{"formula": "InGaF₆(112̄0) surface", "sg": "R3̄", "case": "12.9 Å thick", "xc": "HISS", "ionization energy [eV]": 12.23}
{"formula": "BaMgO₂(100) surface", "sg": "P4/nmm", "case": "11.8 Å thick", "xc": "DFT (r2SCAN)", "ionization energy [eV]": 4.18}
{"formula": "Hf₅S₇Se₃", "sg": "Cm", "case": "ultrathin sheet, 1-layer", "xc": "r2SCAN+D3(BJ)", "ionization energy [eV]": 6.28}
{"formula": "LiAuS₂(100) surface", "sg": "C2/m", "case": "13.4 Å thick", "xc": "DFT (r2SCAN)", "ionization energy [eV]": 6.20}